Simulation summary

hybrid DFT (HSE06) predicts that the (11-20) facet of LaMgPd4Sc2 in R-3m (9.1 Å film) has a work function of 3.51 eV. DFT (PBEsol) gives a slab model of the (010) surface of CoFe2Pt3 (about 11 Å thick ({110} on the underlying tetragonal axes), with Cu for the outermost Fe) a work function of 5.11 eV.